First-principles data

| compound | space group | system | functional | result |
|---|---|---|---|---|
| CoNiCu | No. 44 | (100) surface, 4.9 Å thick film | DFT-PBEsol | net magnetic moment 0.8 μB per atom |
| ordered YAl2.5In0.5 | No. 139 | - | DFT-PBE | bulk modulus 71 GPa |